Simulation summary

Task: estimate the r²SCAN ΔSCF on r²SCAN+rVV10 geometries result for a surface O atom (bonded to 3 Hf, and to Ti of the adsorbate; 1.5 Å below the adsorbate-free surface's top heavy atom) beside the adsorbed product of the step O-H* + Ti(OiPr)4 → O-Ti(OiPr)3* + iPrOH on hydroxylated m-HfO2(-111) surface with terminal OH, bridging OH and H2O coverages of 2.3, 2.3 and 2.3 nm⁻² (adsorbate coverage of 0.76 per nm²) (remark: its lab check passed, but had no case like this; the product may have lower forms).
Answer: core-level O 1s binding energy (from the vacuum level of the adsorbate-free surface, calibrated to one measured line) 534.73 eV, core-level O 1s binding-energy shift (relative to the substrate's own line) -0.01 eV, initial-state part of the O 1s shift (relative to the substrate's own line) 0.12 eV and final-state (screening) part of the O 1s shift (relative to the substrate's own line) -0.13 eV